First-principles data

Q: What does HSE give for interstitial Au in 2H-WSe2 [P63/mmc]?
A: The minimum Au–Se interatomic distance in charge state +1 is 2.32 Å, the minimum Au–Se interatomic distance in charge state 0 is 2.64 Å and the minimum Au–Se interatomic distance in charge state -1 is 2.64 Å.

Q: What does r²SCAN give for Au on Zn's site in zinc-blende ZnSe [F-43m]?
A: The minimum Au–Se interatomic distance in charge state 0 is 2.53 Å, the gold displacement from the lattice site in the 0 charge state is 0.11 Å, the minimum Au–Se interatomic distance in charge state -1 is 2.49 Å and the gold displacement from the lattice site in the -1 charge state is 0.38 Å.